Q: What does HSE give for the (110) surface plane of InGeI3 (Cmcm) (thickness t = 12.4 Å)?
A: The ionization energy is 6.02 eV.

Task: estimate the HSE result for a substitutional Mg impurity at the Mn site in Cu3Au-type Pt3Mn (sublattice concentration 1/8).
Answer: mean density of states in a window of roughly ±0.4 eV centred on EF 0.503 states/eV per atom, degree of spin polarisation around EF 8.41 %, total spin moment ms of the cell 35.03 Bohr magnetons and largest on-site spin moment 4.312 Bohr magnetons

Q: What does PBEsol+D3(BJ) give for a neutral vacant Ga site (site 3 of 4) in AlGa2P2As (P1) (24-atom supercell, referenced to the pure elements) (remark: doubtful: it includes the strain energy of another functional's geometry)?
A: The E_f is 4.11 eV.

Q: What does DFT-LDA give for a substitutional Bi impurity at the Ge site (4-fold site) in strontium magnesium rhodium germanide (Sr2MgRh4Ge3) (C222) (sublattice concentration 1/9)?
A: The mean density of states in a window of roughly ±0.4 eV centred on EF is 0.457 states/eV per atom.

Q: What does r2SCAN+D3(BJ)-ATM give for a neutral He interstitial in LiBa3Nb2O9 (P-3m1) (30-atom cell, from the pure elements) (remark: doubtful: the cells may differ in a second way, such as a distortion that only some of them made, so their differences needn't come from the stated change)?
A: The E_f is 0.00 eV.

Q: What does PET-OMat-S (machine-learned potential) give for calcium silver selenide (CaAg2Se2) (P-3m1)?
A: The G_VRH is 20.41 GPa, the Young's modulus (Voigt–Reuss–Hill average) is 54.07 GPa, the stiffness matrix element C11 is 80.94 GPa, the stiffness matrix element C12 is 40.39 GPa, the stiffness matrix element C13 is 35.64 GPa and the stiffness matrix element C33 is 77.45 GPa.

Q: What does vdW-DF-cx give for the (100) surface plane of intermetallic HfPtZn (Cmcm) (thickness t = 4.3 Å)?
A: The workfunction is 4.07 eV.

Task: estimate the vdW-DF-cx result for Cd substituting for Cu (site 2 of 3) in CoNi3Cu4 (P4mm) (1 in 16) (remark: doubtful: it includes the strain energy of another functional's geometry).
Answer: substitutional energy 0.51 eV

Q: What does r²SCAN give for a neutral B interstitial in titanium nickel antimonide (Ti2Ni9Sb) (P4/mmm) (48-atom supercell, referenced to the pure elements)?
A: The E_f is 0.18 eV.

Task: estimate the r²SCAN result for a neutral O interstitial in ScPtIn2 (C2/m) (32-atom cell, from the pure elements).
Answer: E_f -2.72 eV

Q: What does HSE give for F substituting for O (4-fold site) in HgWO4 (C2/c) (1 in 16)?
A: The calculated widest gap in the density of states around EF is 3.061 eV and the calculated energy of the lowest unoccupied state relative to the highest occupied state is 0.000 eV.

Task: estimate the HISS result for the (110) surface plane of intermetallic NiCuAl2 (Fm-3m) (thickness t = 8.2 Å) (remark: doubtful).
Answer: mean density of states in a window of roughly ±0.2 eV centred on EF 0.262 states/eV per atom

Task: estimate the GFN1-xTB (tight binding) result for tin silicide (SnSi3) (P-4m2).
Answer: average volume per atom 24.3 Å³/atom

Q: What does GGA-PBEsol give for a neutral C vacancy (next to 1 Fe) in Y2FeC2 (C2/m) (30-atom cell, from the pure elements)?
A: The E_f is 1.07 eV.

Q: What does GGA-PBEsol give for a neutral vacant La site in magnesium lanthanum nickel germanide (MgLa2Ni4Ge3) (P-4m2) (30-site supercell)?
A: The mean density of states in a window of roughly ±0.4 eV centred on EF is 0.704 states/eV per atom.

Q: What does r²SCAN give for a substitutional Zn impurity at the Si site (5-fold site) in calcium zirconium iron silicide (CaZrFe4Si4) (P4/mmm) (sublattice concentration 1/16) (remark: doubtful: it relaxed to a cell whose proportions differ from the given one's by over 8%)?
A: The mean density of states in a window of roughly ±0.4 eV centred on EF is 0.484 states/eV per atom, the degree of spin polarisation around EF is -2.61 %, the total spin moment ms of the cell is 38.78 Bohr magnetons and the largest on-site spin moment is 2.609 Bohr magnetons.

Q: What does WC give for the (001) surface of NbNi2 (I4/mmm) (15.6 Å film) (remark: doubtful: the average over energy may be far from the value at the Fermi level itself, and can even change the other way)?
A: The mean density of states in a window of roughly ±0.2 eV centred on EF is 0.747 states/eV per atom.

Task: estimate the GGA-PBEsol result for the (001) surface plane of cobalt chromium phosphide (CoCrP2) (P21/m) (thickness t = 5.8 Å).
Answer: mean density of states in a window of roughly ±0.2 eV centred on EF 0.713 states/eV per atom, degree of spin polarisation around EF -12.87 % and largest on-site spin moment 0.725 Bohr magnetons

Task: estimate the GGA-PBEsol result for the (010) surface plane of mercury indium lead chloride (HgIn2PbCl4) (C2/m) (thickness t = 6.5 Å).
Answer: conduction band minimum below the vacuum level 3.71 eV

Q: What does HISS give for the (110) surface of TaMn (Pm-3m) (12.8 Å film) (remark: doubtful)?
A: The workfunction is 4.92 eV.

Q: What does r2SCAN-L give for the (100) surface of CsAsF4 (C2) (15.2 Å film)?
A: The conduction band minimum below the vacuum level is 1.87 eV.

Q: What does r²SCAN give for TaCs2Br2I4 (C2/m)?
A: The mean density of states in a window of roughly ±0.4 eV centred on EF is 0.720 states/eV per atom.

Q: What does r²SCAN give for lanthanum thallium sulfide (LaTl5S4) (P-1)?
A: The lattice parameter a is 4.234 Å, the cell parameter along the b axis is 8.466 Å and the length of lattice vector c is 9.496 Å.

Task: estimate the r²SCAN result for the (110) surface plane of intermetallic Ba2SrMg (P4mm) (thickness t = 15.0 Å).
Answer: mean density of states in a window of roughly ±0.2 eV centred on EF 1.367 states/eV per atom